Simulation summary

Crystal & Space group & Case & Theory & Volume [Å³/atom] \\
\hline
trigonal SrNiSeO6 & P312, No. 149 & under an applied pressure of 6 GPa & revTPSS & 11.9 \\